formula; system; method; remark; segregation energy E_seg relative to the centre of the film (negative if favourable) [eV per La]
slab model of the monoclinic Hf0.5Zr0.5O2 (111) surface (P21/c, free-standing, 6 cation layers); alternate hafnium and zirconium planes, bare faces, 2 lanthanum in place of hafnium and 1 oxygen vacancy per 49 Å² cell, dopants in the first cation layer from the surface; r2SCAN on r2SCAN+rVV10 geometries; the same calculation in r2SCAN+rVV10 missed its lab check; -1.597